[DFT-r2SCAN] Ca-Co-Ir compound CaCoIr (space group Imma): Re(ε) at 633 nm = -3.1, imaginary part of the dielectric function at 633 nm = 24
[DFT-r2SCAN] Pd-Au-In compound Pd3Au2In2 (space group R-3m): Re(ε) at 633 nm = -7.8, imaginary part of the dielectric function at 633 nm = 9.3
[DFT-r2SCAN] Y-Au-Ga compound YAuGa (space group P63/mmc): Re(ε) at 633 nm = -3.9, imaginary part of the dielectric function at 633 nm = 16
[DFT-r2SCAN] MgAgAu2Zn2 (space group P-3m1): Re(ε) at 633 nm = -24, imaginary part of the dielectric function at 633 nm = 10
[DFT-r2SCAN] Sc2TiAuO (space group P4/mmm): Re(ε) at 633 nm = 3.9, imaginary part of the dielectric function at 633 nm = 20
[DFT-r2SCAN] Sr2ZnIn7 (space group P-4m2): Re(ε) at 633 nm = 0.09, imaginary part of the dielectric function at 633 nm = 27
[r2SCAN+rVV10] PaHBr2 (space group P63/mmc): Re(ε) at 633 nm = 2.5, imaginary part of the dielectric function at 633 nm = 1.2
[DFT-r2SCAN] Y3Ni4Ge2Si2 (space group Immm): Re(ε) at 633 nm = 6.8, imaginary part of the dielectric function at 633 nm = 17
[DFT-r2SCAN] W-Cr-Al compound W2CrAl (space group Immm): Re(ε) at 633 nm = 15, imaginary part of the dielectric function at 633 nm = 31
[DFT-r2SCAN] Ba2PtGe (space group Amm2): Re(ε) at 633 nm = 5.0, imaginary part of the dielectric function at 633 nm = 8.2
[DFT-r2SCAN] Ti-Pd-Pt compound Ti2Pd3Pt (space group Cmmm): Re(ε) at 633 nm = 8.3, imaginary part of the dielectric function at 633 nm = 27
[r2SCAN+rVV10] SrCuBiSb (strontium copper bismuth antimonide) (space group P4/nmm): Re(ε) at 633 nm = -0.95, imaginary part of the dielectric function at 633 nm = 3.6